When chiolite-type K5V3F14 is calculated with r2SCAN+U, the heat of formation is -3.2 eV per atom.
When MgGa2H2F6 in P-3m1 is calculated with the Bethe-Salpeter equation for an X-ray absorption spectrum (on r2SCAN's bands), the BSE absorption cross-section at the first F K-edge peak is 1.08 Mb.